formula; space group; system; method; remark; result
GaZnMg; P-6m2, #187; Li substituting for Zn, 1 out of 12; HISS; -; density of states within about 0.4 eV of the Fermi energy 0.248 states/eV per atom
ScIrCoSn; F-43m; -; DFT-HSE06; -; theoretical band gap 0.0 eV
FeCoAs; P31m; Mn substituting for Co, 1 in 9; DFT-PBEsol; -; "density of states within about 0.4 eV of the Fermi energy 0.849 states/eV per atom; spin polarisation near the Fermi level -59.29 %; total magnetic moment per cell 21.16 μB; largest atomic spin magnetic moment 2.110 μB"
Hg4Mg2S2TeSe3; P1, #1; -; DFT-PBEsol; -; formation energy per atom -0.5 eV/atom
Pd5Fe4; I4/mmm, #139; Co substituting for Fe, 1 out of 12; DFT-PBEsol; doubtful: the result may have an error that comes from the set-up or the analysis; substitutional energy 0.0 eV
GaHf3N2; P6_3/mmc, #194; Si substituting for Ga, 25% Si substitution; PBEsol+SOC; -; density of states within about 0.4 eV of the Fermi energy 0.337 states/eV per atom
Ga4Ru4Ca3; I-43m, #217; neutral Ca-on-Ru antisite defect, pure-element reservoirs, 33-atom supercell; DFT-r2SCAN; -; defect formation enthalpy ΔHf 1.5 eV
CdZr; P4/nmm, #129; (110) surface, 6.5 Å thin film; DFT-PBEsol; -; specific surface energy 1.5 J m-2
TiAg4Te4; I-42m, #121; -; DFT-HSE06; -; median energy of optical transitions 4.145 eV
Cu2PtFe; P4mm, #99; (110) surface, 3.8 Å thin film; DFT-HSE06; -; magnetic moment 1.0 Bohr magnetons per atom
SnGa3La4; Pmm2, #25; neutral vacancy on the Ga sublattice (site 1 of 3), pure-element reservoirs, 32-atom supercell; PET-MAD-S 1.6 (machine-learned potential); -; defect formation enthalpy ΔHf 2.1 eV
LuCaNaH6; P-6, #174; neutral Na-on-Lu antisite defect, 54 atoms/cell; DFT-HSE06; -; "theoretical largest Eg near the Fermi energy 4.080 eV; theoretical HOMO-LUMO gap 0.000 eV"
BiZrHf; Pnma, #62; (100) surface, 11.2 Å thin film; HISS+SOC; -; work function 3.1 eV
hexagonal Laves phase V2Ta; -; (10-10) surface, 13.1 Å thin film; DFT-HSE06; -; work function 4.0 eV
Cu7Au3; C2/m, #12; -; DFT-PBEsol; -; bulk elastic modulus 171 GPa
Ca2GaAl2; C2/m; (010) surface, 8.9 Å film; HSE03; -; density of states within about 0.2 eV of the Fermi energy 0.504 states/eV per atom
AuPd4Nb5; P4/mmm, #123; (101) surface, 11.1 Å thin film; GAM; -; theoretical band gap 0.0 eV
CoSrSeO6; P312, #149; (11-20) surface, 7.3 Å thin film; DFT-PBEsol; -; specific surface energy 0.9 J m-2
full-Heusler SnNi2Nb; -; (110) surface, 8.7 Å thin film; DFT-HSE06; -; density of states within about 0.2 eV of the Fermi energy 0.400 states/eV per atom
In2AgSbTe2; Cmc2_1, #36; (110) surface, 13.7 Å thin film; DFT-HSE06; -; theoretical band gap 1.0 eV
IrV9; C2/m, #12; (010) surface, 8.4 Å thin film; DFT-r2SCAN; -; "mean distance to the closest neighbouring atom 2.496 Å; film thickness (nucleus to nucleus) 6.269 Å; smallest interatomic separation 2.472 Å"
BiRaO2I; Cmcm, #63; Se substituting for I, 1 out of 8; SOGGA; doubtful: it includes the strain energy of another functional's geometry; substitutional energy 2.5 eV
beta2-ThNa2F6; -; (10-10) surface, 5.2 Å thin film; OFR2; -; theoretical band gap 6.4 eV
CaZnCl4; I41/a; -; PBEsol+D3(BJ); -; highest Gamma-point phonon wavenumber of the calculated cell 312.2 cm⁻¹